DFT results

ωB97X-D3(BJ) run on the transition state of the gas-phase oxidative addition Ir(EtCp) + NH3 → IrH(EtCp)(NH2), triplet path finished: breaking N–H bond length = 1.40 Å, N-H Mayer bond order (breaking bond) = 0.40, r(Ir–N) for the bond being formed = 2.02 Å, BO_Mayer(Ir–N) of the forming bond = 0.72, r(Ir–H) for the bond being formed = 1.69 Å, BO_Mayer(Ir–H) of the forming bond = 0.59
ωB97M-V without VV10//ωB97X-D3(BJ) run on gaseous BH2(AsH3), name: (arsine)dihydridoboron (remark: not checked against measurements) finished: mean electronic polarisability at zero frequency = 8.68 Å³
HSE06 run on V_O with added N near the a-Al2O3/a-InGaZnO4 interface, at a depth of 6.4 Å in amorphous InGaZnO4 from interface 1 (remark: one site in one model; the glass itself may hold the carrier; the passivant doesn't stay bonded at the defect; includes a wider rearrangement of the stack; this method missed its lab check) finished: (+4/+3) charge transition level above the a-InGaZnO4 VBM = 0.82 eV
r2SCAN run on interstitial O in amorphous In-Ga-Zn oxide (In:Ga:Zn = 2:3:1), at a site where it rests at charge 0 as a peroxide ion, with O bonded to Ga at 1.94 Å, In at 2.12 Å, and O bonded to Ga at 2.00 Å, In at 2.61 Å, Fermi level at the conduction band minimum, against ½O2 (remark: a learned potential made the glass; not checked against measurements, and a related check on crystals missed; one site in one model; includes a lasting rearrangement of the glass) finished: E_f (q = -2) = -1.76 eV